Simulation summary

Crystal	Space group	Functional	Result
La8GeSe4S3	R-3m	r2SCAN+rVV10	nearest-neighbour bond length d(La–S) 2.94 Å; nearest-neighbour bond length d(La–Ge) 2.97 Å; nearest-neighbour bond length d(La–Se) 3.06 Å
K2Pd2Tl	R-3m	r2SCAN+rVV10	N(EF) with SOC 0.47 per eV per atom